Calculated properties

formula  symmetry  theory  energy of mixing ΔE_mix (reference states: Ge2N2O and Ge2N2S, both in space group Cmc21) [meV/atom]
Ge4N4SO  Cm  HSE06 hybrid DFT  6.211